Computed values

Task: estimate the HSEsol result for PtCo3Ni [No. 160] (+0.75% uniaxial strain parallel to [010]).
Answer: N(E) within ~0.2 eV of EF 0.275 states/eV per atom, DOS spin polarization near EF -13.57 %, maximum local spin moment 2.291 μ_B, elastic strain energy -28.42 meV per atom and longitudinal stress in uniaxial tension (+) or compression (−) -3.723 GPa

Task: estimate the SevenNet-0 (machine-learned potential) result for Mn2VS4 [C2/m].
Answer: atomic volume 15 Å³ per atom

Task: estimate the PET-OMat-S (machine-learned potential) result for TiPdNi4 [No. 216].
Answer: VRH shear modulus G 91.39 GPa, E_VRH 236.0 GPa, elastic stiffness c11 297.8 GPa, elastic stiffness c12 133.8 GPa, elastic stiffness c44 98.28 GPa and ν_VRH 0.291

Task: estimate the N12 result for CoNi3Pd2 [No. 156] (in the CoNi3Cu2 lattice).
Answer: N(E) within ~0.2 eV of EF 1.265 states/eV per atom, DOS spin polarization near EF -54.99 % and maximum local spin moment 1.566 μ_B

Task: estimate the SOGGA result for Co2WSi3 [No. 115].
Answer: elastic stiffness c44 100.9 GPa, ν_VRH 0.285, polycrystalline P-wave velocity 6.780 km s⁻¹, isotropic aggregate VS 3.715 km s⁻¹ and Debye temperature from elastic constants 521.5 K

Task: estimate the r²SCAN result for Y3C [R-3m] (at 1.5 GPa).
Answer: atomic volume 25 Å³ per atom

Q: What does SevenNet-l3i5 (machine-learned potential) give for Mo2AlCo5 [No. 38]?
A: The E_f is -0.1 eV atom⁻¹.

Q: What does HSE06 give for Ag2CdSnSe4 [No. 40] (remark: doubtful: it includes the strain energy of another functional's geometry)?
A: The E_f is -0.3 eV atom⁻¹.
In the lab, Ag2CdSnSe4 (orthorhombic, Cmc21) shows a formation enthalpy of -300.8 kJ/mol (298 K, EMF).